1. Mg2Ag2Ga3 in C2/m, No. 12: r2SCAN real part of the dielectric constant at a wavelength of 633 nm -18, dielectric loss factor ε″ at 633 nm wavelength 27
2. TlAgGa2Cl8 in R-3, No. 148: HSE06 theoretical bandgap 4.85 eV
3. CuAu14Al in Amm2: r2SCAN unscreened plasma frequency 6.75 eV, root mean square (RMS) electron velocity on the Fermi surface 10.3 ×10⁵ m/s, ρλ 11.7 ×10⁻¹⁶ Ω m², minimum unscreened plasma frequency 6.55 eV, largest principal plasma frequency 7.01 eV, resistivity–mean free path product along the best axis 10.9 ×10⁻¹⁶ Ω m²
4. KAgY2F8 in Pmmm: r2SCAN E(VB) − E(VB−1) 0.00 eV
5. Y2Pt4Al3Sn in P-4m2, No. 115: r2SCAN number of 5s electrons per tin atom in filled states 1.2, band center ε_5s − EF of occupied Sn states -8.45 eV, number of 5p electrons per tin atom in filled states 2.9, band center ε_5p − EF of occupied Sn states -3.91 eV
6. Ti8V2Co in C2/m: r2SCAN modulus of the cobalt nuclear quadrupole coupling e²Qq/h 13.5 MHz, highest NQR transition frequency for Co 2.81 MHz
7. Ag2Al2GeS6 in C2/m, No. 12: r2SCAN B 12.5 GPa
8. RbCoCrTe3 in P21/m, No. 11: r2SCAN+rVV10 total magnetic moment per atom 0.07 μB per atom
9. CaCrIrO6 in P-31c, No. 163: r2SCAN average Bader volume of Ca 12.3 Å^3, average Bader volume of Cr 6.6 Å^3, average Bader volume of Ir 10.9 Å^3, average Bader volume of O 13.5 Å^3
10. BaS4O13 in C2/c, No. 15: r2SCAN shifted to the HSE06 gap refractive index at 589 nm at 27° to the c axis 1.60, nb(589 nm) 1.62, n(589 nm) at 18° from the a axis 1.62
11. K6Br3Cl2F in C2/m, No. 12: r2SCAN+rVV10 formation enthalpy -2.21 eV per atom
12. Ti4Sn2CO in P-3m1, No. 164: r2SCAN elastic stiffness C11 224 GPa, elastic stiffness C12 106 GPa, elastic stiffness C13 85.3 GPa, elastic stiffness C33 261 GPa, elastic stiffness C44 88.7 GPa, elastic stiffness C14 6.7 GPa
13. CuAl2-type FeGe2: r2SCAN Fermi-level density of states 0.15 per eV per atom
14. Y3PdPt2In3 in P-62m: r2SCAN D(EF) with spin-orbit interaction 0.58 per eV per atom
15. CrSnSe3 in P21/m, No. 11: r2SCAN+rVV10 formation enthalpy -0.61 eV per atom
16. Y2CoSi3 in P6/mmm, No. 191: r2SCAN mean Bader charge on yttrium atoms 1.70 e, mean Bader charge on cobalt atoms -1.01 e, mean Bader charge on silicon atoms -0.80 e